DFT results

compound  symmetry  method  compression modulus [GPa]
orthorhombic AlAs2B3P2  Cmm2, orthorhombic  PET-OMat-S (machine-learned potential)  117
rhombohedral O6PbSn3  R3, rhombohedral  PBEsol  27
tetragonal As2In4PSb  I-4, tetragonal  PET-OMAD-S+D3(BJ) (machine-learned potential)  57
hexagonal Ni6SbSn  P-6m2, hexagonal  vdW-DF2  119
rhombohedral CdPb3S3Se  R3m, rhombohedral  PBEsol  63
rhombohedral AsCZr2  R3m, rhombohedral  PET-MAD-S 1.6 (machine-learned potential)  149
trigonal C6Ta4TiV  P-3m1, trigonal  PET-OMAD-S (machine-learned potential)  289
rhombohedral MgNSc2  R-3m, rhombohedral  HSE06  83
rhombohedral Cd3Hg2Se7Zn2  R3m, rhombohedral  PET-OMat-S (machine-learned potential)  45
In3Ga3As2Bi4  Pmm2  PET-OMAD-S (machine-learned potential)  43
Al2CO  I-42d  MACE-MPA-0 (machine-learned potential)  155
tetragonal GeSi6Sn  P-42m, tetragonal  r2SCAN  84